According to HSE06, Sc on B's site in cubic BAs (space group F-43m) (in its lowest form at each charge) (remark: not checked against measurements) has a V_rel (q = 0) of 18.4 Å^3, a dE_f/dε for biaxial strain in the (001) plane, tension positive, q = 0 of -254 meV/%, a minimum ∂E_form/∂ε over orientations, uniaxial tension along [110] with lateral relaxation, charge state 0 of -205 meV/% and a strain sensitivity of the defect formation energy under [110] uniaxial tensile stress, signed maximum over orientations (q = 0) of -45 meV/%.
According to r²SCAN-D4/SMD//B3LYP-D4, the aqueous Si-Si bond oxidation reaction SiH₂(SiH₃)-SiH₃ + H₂O₂ (cluster model of silicon) (one-step oxidation at an etchant concentration of 1 mol/L, without further explicit waters) (remark: this method missed its lab check; another saddle is lower in this method) has a Δ‡G at 25 °C (greatest increase from the reactants or any preceding local minimum) of 155.0 kJ/mol and a decadic logarithm of the Eyring–Polanyi rate per bond in s⁻¹ at 25 °C with etchant at 1 mol dm⁻³ of -14.4.
At the RPBE//rev-vdW-DF2 level, the elementary step SiH₃Cl(ads) → SiH₃(ads) + Cl(ads) on PF₃-precovered (2.9 nm⁻²) δ-Ni₂Si(100) with Ni termination, indexed in the b < a < c setting (slab area 1.05 × 10⁻¹⁴ cm² per cell) (remark: not checked against measurements; an adsorbed state may be short-lived; it may split as it lands; the layer rearranges into a higher form than its reference, and a lower one may exist) shows a ΔE of reaction with adsorbates at infinite separation of -0.09 eV.
At the rev-vdW-DF2 level, adsorbed Al(CH₂CHCH₂)(N(CH₃)₂) on NiAl(100) with Al termination shows a minimum Al(ads)-Al(surf) bond distance of 2.68 Å, a shortest Al–Ni bond length between adsorbate and surface of 2.94 Å, a shortest C–Al bond length between adsorbate and surface of 2.03 Å, a shortest N–Al bond length between adsorbate and surface of 2.00 Å, an Al-C bond length of the adsorbed species of 1.98 Å and a d_max(C-C) within the adsorbate of 1.55 Å.
At the RPBE ΔSCF on r²SCAN+rVV10 geometries level, a surface Si atom (bonded to 4 Ti and Si, and to Ta of the adsorbate; 0.1 Å above the adsorbate-free surface's top heavy atom) beside intact adsorbed Ta(NtBu)(NEt2)3 on clean (001) face of TiSi₂ in the C54 structure (coverage 0.64 × 10¹⁴ cm⁻²) (remark: its lab check passed, but had no case like this; the thin slab distorts; the surface is metastable, as it has a lower form; partly dissociated, with a bond stretched by over 18%; at best metastable, as a reacted form is lower; a bond of the surface opens) shows an EB(Si 2p3/2) (EF = 0, calibrated to one experimental line) of 98.74 eV and a XPS chemical shift of Si 2p3/2 from the substrate component of -0.34 eV.
At the CCSD(T)//ωB97X-D3(BJ) level, the gas-phase dissociative ionization e⁻ + In(MeCp)Me → In(MeCp) + CH3⁺ + 2 e⁻ (remark: not checked against measurements) shows a reaction threshold energy from thermochemistry at 0 K of 9.99 eV.
According to RPBE//rev-vdW-DF2, the Al(CH₃)₂/RhAl(110) adsorption system (Al/Rh-terminated, 3.0 CH₂CHCH₂/nm² preadsorbed) (slab area 1.01 × 10⁻¹⁴ cm² per cell) (remark: the same calculation in rev-vdW-DF2 missed its lab check on clean surfaces) has a reaction energy of formation from solid aluminum, gaseous CH₄ and gaseous H₂ of 0.79 eV and a change in adsorption energy relative to the clean surface (positive = weaker binding) of 0.17 eV.
According to r²SCAN molecular dynamics, the recoil ejection of Hf from the surface of HfO₂(1̄11) (monoclinic), bare then modified, O ⟶ 2 Br at 3.1 nm⁻² (kick along the outward normal to Hf, 5 Hf-O and 2 Hf-Br bonds to the surface, 2.43 Å below the highest atom, 1.31 nm² cell at 0 K, one trajectory at 18.24 eV recoil) (remark: may be off, as the trajectory didn't conserve energy well) has an angle between the HfBr₂O velocity and the surface normal at the moment of escape of 15 °, a parallel kinetic energy E∥ of HfBr₂O on clearing the surface of 0.13 eV, a kinetic energy of HfBr₂O in its center-of-mass frame as it clears the surface of 1.81 eV, a kinetic energy in the slab upon escape of the HfBr₂O species of 1.92 eV and a maximum atomic displacement in the slab as the HfBr₂O clears the surface of 0.75 Å.
According to ωB97X-D3(BJ), the gas-phase protolysis TiBr2I2 + HI → TiBrI3 + HBr has an interatomic distance R(Ti-I) of the newly created bond in the first product of 2.49 Å, a MBO of the newly formed Ti–I bond in product 1 of 1.33, a partial atomic charge (Hirshfeld) on Ti in product 1 of 0.20 e, a newly formed H–Br bond distance in product 2 of 1.42 Å and a Mayer bond order of the second product's new hydrogen–bromine bond of 0.99.
At the r²SCAN level, an O atom (bonded to 1 In, 1 Ga and 2 Zn; 2.81 Å from the defect) at an O vacancy holding one H (charge +1; as H on metal; the missing O was bonded to 2 Ga and 1 Zn; nearest metals Ga at 1.8 Å, Ga at 1.9 Å, Zn at 2.2 Å, Ga at 2.9 Å and Zn at 3.4 Å) in amorphous 1:3:2 indium-gallium-zinc oxide (remark: such values missed their lab check; a learned potential made the glass) shows a ¹⁷O quadrupole coupling constant (C_Q) of 3.50 MHz and a quadrupolar asymmetry parameter ηQ of 0.72.
At the harmonic transition-state theory on RPBE//rev-vdW-DF2 level, the reaction Rh(acac)(CO)2* → Rh(CH3C(O)CHC(CH2)O)(CO)2* + H* on Rh(111) precovered with 11.4 Al per nm² (1.57 nm² cell, acac: acetylacetonate) (remark: the layer has a lower arrangement that the search missed; the surface itself rearranges; the search may have missed a lower arrangement of the layer; may be too fast, as any rise to the separated fragments isn't counted; further bonds break past the saddle) shows a base-10 logarithm of the reactive sticking coefficient at 300 °C of 0.0.
At the rev-vdW-DF2 level, CH₂NH₂(a) → CH₂(a) + NH₂(a) at the Al-terminated Ni₂Al₃(101̄1) surface (remark: not checked against measurements) shows a ΔE of reaction with adsorbates at infinite separation of -1.09 eV.
According to HSE06 (partly with r²SCAN force constants) + T-matrix and Boltzmann transport, the N(Te) defect in cubic ZnTe (defect charge -1, concentration 1e20 cm⁻³, carrier-phonon scattering not included) (remark: the same calculation in r2SCAN missed its lab check on dopants that give free carriers; the defect's scattering is probably a little low) has a mean phonon-defect scattering rate at 0.5 THz (force-constant perturbation only) of 0.058 ns⁻¹, a mean phonon-defect scattering rate at 1 THz (force-constant perturbation only) of 2.1 ns⁻¹, a mean phonon-defect scattering rate at 1.5 THz (force-constant perturbation only) of 26 ns⁻¹ and a mean phonon-defect scattering rate at 2 THz (force-constant perturbation only) of 92 ns⁻¹.
According to r²SCAN, Be substituting for Ga at a mixed (a+c) threading dislocation in GaN (space group P6₃mc) (b = (1/3)⟨11-23⟩, u = [0001], gliding on (11̄00), lowest-energy core of those found, linear defect density 1/(10.4 Å)) (remark: this method missed its lab check in Si; may not be converged with the cell's size; the clean core glided as it trapped holes) has an Eb to the dislocation (Eb > 0 attractive), EF − E_VBM = 0.5 eV of 1.87 eV and an Eb to the dislocation (Eb > 0 attractive), EF − E_VBM = 1.99 eV of 1.58 eV.
At the ωB97M-V/SMD//B3LYP-D4 with no outer waters level, the aqueous equilibrium [Cu(H2O)6]²⁺ + C6H5O3⁻ ⇌ [Cu(C6H5O3)(H2O)4]⁺ + 2 H2O (ligand, in any protonation state: maltolate) (remark: this method missed its lab check; the method's mean absolute error on like measurements is 9.3 log units) shows a log₁₀ K_bind (25 °C) of 19.8 and a standard Gibbs free energy change for the reaction at 25 °C of -113.1 kJ/mol.
At the B3LYP-D4/C-PCM level, the third transition state in the aqueous cleavage of the Si-N bond of Si(NH2)2-NH in the ring Si(NH2)2NH(SiH2NH)3 (a cluster model of silicon nitride) by acid hydrolysis with H3O⁺ (3 further explicit waters, etchant at 1 mol/L, associative path; at this point: 2 H transfers) shows an internuclear distance of the scissile Si–N bond to the leaving group of 1.749 Å and a magnitude of the imaginary wavenumber of 906 cm^-1.
According to PBEsol on HSE06 geometries, the Nb(Zr)–Hf(Zr) center in monoclinic ZrO₂ (space group P2₁/c) (charge -1, spin 1, about C1 symmetry, nucleus: Zr with 7 O at 2.07 to 2.26 Å, 3.43 Å from the atom with the most spin) (remark: hardly checked against measurements for such a metal; the isotropic part lacks core polarization) has an axial hyperfine parameter b of ⁹¹Zr (defined by A∥ = a + 2b) of 0.22 MHz.
According to r²SCAN with HSE06 band edges, the Cd(Be) defect in wurtzite BeO (space group P6₃mc) (under the most favourable growth conditions for the dopant, Δμ_Cd = -1.42 eV and Δμ_Be = -4.85 eV relative to the elemental phases) (remark: not converged with the cell's size; not checked against measurements) has a defect formation energy of the 0 charge state for EF at the valence band edge of 3.19 eV, a defect formation energy of the -1 charge state for EF at the valence band edge of 11.29 eV, a defect formation energy of the -2 charge state for EF at the valence band edge of 19.54 eV and a midgap formation energy of 3.19 eV.
According to ωB97M-V//ωB97X-D3(BJ), the protolysis reaction RhCl₃(g) + HN(CH₃)₂(g) → Rh(N(CH₃)₂)Cl₂(g) + HCl(g) has an Eckart tunneling correction factor for the highest transition state on the singlet pathway at 100 °C of 1, an Eckart tunneling correction factor for the highest transition state on the singlet pathway at 200 °C of 1, an Eckart tunneling correction factor for the highest transition state on the singlet pathway at 300 °C of 1 and an Eckart tunneling correction factor for the highest transition state on the singlet pathway at 400 °C of 1.
At the rev-vdW-DF2 level, the reaction MoH2Cp2(g) + 16 N2H4(g) → Mo(s) + 10 HCN(g) + 22 NH3(g) (remark: this method missed its lab check, putting depositions too far uphill) shows a reaction energy (electronic) of -10.03 eV, a free energy change of the reaction at 200 °C, 1 bar of each gas of -22.72 eV, a free energy change of the reaction at 300 °C, 1 bar of each gas of -25.06 eV and a free energy change of the reaction at 400 °C, 1 bar of each gas of -27.41 eV.
At the r²SCAN level, an N vacancy with 2 H atoms added near the interface between Al₂O₃ and Al₀.₂₅Ga₀.₇₅N(0001) (1.5 Å into the Al₀.₂₅Ga₀.₇₅N from its (0001) gallium-face interface with Al₂O₃ (interface 1)) (remark: one site in one model; its depth differs with its charge; this method missed its lab check) shows a Ga–H bond length in charge state +3 of 1.806 Å, a gallium–hydrogen harmonic stretching wavenumber, charge state +3 of 1047 cm^-1, a harmonic Ga-D stretching-mode wavenumber in the +3 charge state of 746 cm^-1 and an anharmonic Ga-D stretch wavenumber at charge state +3 of 729 cm^-1.
At the PBEsol on HSE06 geometries level, the Ir(Al) defect in sapphire (Al₂O₃) (charge -1, spin 1/2, about C1 symmetry, nucleus: O with 3 Al at 1.83 to 2.00 Å and 1 Ir at 2.08 Å, 2.08 Å from the atom with the most spin) shows an isotropic hyperfine interaction with the oxygen-17 nucleus of -7.69 MHz, a ¹⁷O dipolar hyperfine coupling T (A∥ = a_iso + 2T) of -2.08 MHz, a ¹⁷O nuclear quadrupole coupling e²Qq/h of 2.87 MHz and a N↑ − N↓ in the atom's Voronoi cell of 0.010 electrons.
At the dielectric-dependent range-separated hybrid r²SCAN level, a neighbouring pair of O_Te substitutions in the same Te sublayer of a free-standing 2H-MoTe₂ monolayer (remark: a charge is only barely stable; such values missed their lab check) shows a trap level Et − Ev (+/0) of 0.05 eV, a trap depth Ec − Et (+/0) of 1.85 eV and a CTL (+1/0) w.r.t. vacuum of -5.35 eV.
According to G0W0@ωB97X-D3(BJ)//ωB97X-D3(BJ), gaseous TaCl3(OMe) (name: trichloro(methoxo)tantalum) (remark: not checked against measurements) has a binding energy of occupied level 7 counted down from the HOMO, degenerate levels counted once of 12.4 eV, a binding energy of occupied level 8 counted down from the HOMO, degenerate levels counted once of 12.6 eV, a binding energy of occupied level 9 counted down from the HOMO, degenerate levels counted once of 12.8 eV, a binding energy of occupied level 10 counted down from the HOMO, degenerate levels counted once of 13.0 eV, a binding energy of occupied level 11 counted down from the HOMO, degenerate levels counted once of 13.3 eV and a binding energy of occupied level 12 counted down from the HOMO, degenerate levels counted once of 13.9 eV.
According to PBEsol on HSE06 geometries, the Cr(Ge) defect in Ge-I (at the measured lattice, charge 0, spin 1, about Td symmetry, nucleus: Ge with 4 Ge at 2.44 to 2.45 Å, 4.01 Å from the atom with the most spin, mean of 12 alike) (remark: may be spin-contaminated; the isotropic part lacks core polarization) has an a_iso(⁷³Ge) of -3.63 MHz and a uniaxial part (A∥ − A_iso)/2 of the Ge-73 hyperfine tensor of 0.20 MHz.
According to r²SCAN+rVV10, a (100)-cut slab of B1-ZnO (Fm-3m) with 8 cationic layers and vacuum on both sides (2×2 lateral supercell (A = 36 Å²), top and bottom surfaces each carrying 2 HF) (remark: not checked against measurements) has an effective coordination number (ECoN) of cation layer 1, counted from the surface (average of the two surfaces) of 4.0, an effective coordination number (ECoN) of cation layer 2, counted from the surface (average of the two surfaces) of 5.8, an effective coordination number (ECoN) of cation layer 3, counted from the surface (average of the two surfaces) of 6.0 and an effective coordination number (ECoN) of cation layer 4, counted from the surface (average of the two surfaces) of 6.0.
According to r²SCAN+rVV10, initially bare rutile SnO2(110), after adsorbing 3.1 HBr per nm² (1.29 nm² cell) (remark: sensitive to the slab's thickness) has a Bader charge state (average net charge) of newly added H attached to 1 O of 0.62 e and a mean H-O bond length for added hydrogen bonded to 1 O of 0.979 Å.
At the HSE06 on r²SCAN geometries level, an O atom (bonded to 3 Ga; 2.43 Å from the defect) at an O vacancy holding two H (charge +2; as one H on metal and a hydroxyl; the missing O was bonded to 3 Ga; nearest metals Ga at 1.9 Å, Ga at 2.3 Å, Ga at 2.5 Å, Ga at 2.7 Å and Ga at 2.9 Å) in Ga₂O₃ with an amorphous structure (remark: such values missed their lab check; a learned potential made the glass) shows a ¹⁷O quadrupole coupling constant (C_Q) of 5.15 MHz.
According to HSE06 on r²SCAN geometries, an O atom (bonded to 2 Ga and 1 Zn; 2.99 Å from the defect) at an O vacancy with one H 2.9 Å away (charge -1; as H on metal; the missing O was bonded to 1 In, 1 Ga and 2 Zn; the metals nearest to the vacant site are Ga at 1.7 Å, In at 1.9 Å, Zn at 2.2 Å, Zn at 2.3 Å and In at 3.6 Å) in amorphous In-Ga-Zn oxide (In:Ga:Zn = 3:2:1) (remark: such values missed their lab check; a learned potential made the glass; it may ionize in a larger cell; metals trap two of the electrons, and in HSE06 such forms are almost never as stable as charge +1) has a ¹⁷O quadrupole coupling constant (C_Q) of 6.34 MHz.
According to TASK, a regular Si atom (as a self-trapping site) near the interface of SiO2 on the polar faces of 4H-SiC (model 3) (2.6 Å into the amorphous SiO2 from interface 1, the Si face, (0001), of 4H-SiC against SiO2, at a site bonded to 4 O) (remark: one site in one model; shallow levels aren't counted) has a lowest-energy charge state throughout the 4H-SiC gap of 0.00 e.
According to r²SCAN, a freestanding 0.47-nm-diameter nanowire oriented along the [100] direction of PtAl₂ (space group Fm3̄m) (6 atoms per unit cell, composition Al₄Pt₂, T = 300 K, transport along the wire axis) (remark: not checked against measurements) has a ballistic conductance of 1.96 G₀, a G_ballistic/A of 0.874 ×10¹⁵ S/m², a (G_bal/A)/(G_bal/A)_bulk of 0.948 and an electrical conductivity normalized to the bulk value for the same constant relaxation time of 0.575.
According to r²SCAN with half a core hole, an O atom (neighbours Ga at 1.85 Å (which has 4 O), Zn at 1.94 Å (4 O), Zn at 2.00 Å (4 O)) in amorphous InGaZnO₄ with a low mass density of 4.75 g cm⁻³ (no defects, quench no. 5, restructured to lower energy, spectral broadening 1 eV, energy calibration based on the experimental peak position of ZnO) (remark: not checked against measurements; a learned potential made the glass) has an O K-edge absorption cross section at the 1st of 5 peaks of 0.99 Mb, a cross section at the 2nd of 5 maxima in the O K-edge NEXAFS of 0.92 Mb, an O K-edge XANES peak cross-section (peak 3 of 5) of 0.93 Mb, a cross section at the 4th of 5 maxima in the O K-edge XANES of 0.64 Mb and a cross section at the 5th of 5 maxima in the O K-edge XANES of 0.51 Mb.